RbYO₂ (rubidium yttrium oxide) (P6₃/mmc, #194) by r2SCAN (remark: without LO-TO splitting) → highest phonon wavenumber at q = 0 (without LO–TO splitting) 513 cm-1
ordered ZnS₀.₂₅Se₀.₇₅ (P4̄3m, #215), under an applied pressure of 2 GPa by r2SCAN → mean phonon thermal conductivity κ_ph at a temperature of 300 K 16.91 W/m-K, Tr(κ_L)/3 at 300 K with zero isotopic mass variance 17.72 W/m-K
Rb3SO4F (P-43m) by DSH → theoretical direct band gap 9.518 eV
Ti5VNiPd (Pmm2), +4.5% biaxial strain in the (100) plane by HSE06 → volume 16 A^3/atom
Sn₂GePb₅ (R3m, #160) by rev-vdW-DF2 → density of electronic states g(E) within roughly 0.2 eV on either side of the Fermi level 0.264 states/eV per atom
Sc₄Ga₅Si₃ (scandium gallium silicide) (Cm, #8) by PBEsol → volume 17 A^3/atom
Nb-Au compound Nb₃Au₂ (I4/mmm, #139) by PBEsol → density of electronic states g(E) within roughly 0.2 eV on either side of the Fermi level 0.677 states/eV per atom
NaRhS₂ (sodium rhodium sulfide) (P3̄m1, #164) by SG4 (remark: doubtful) → static dielectric constant 14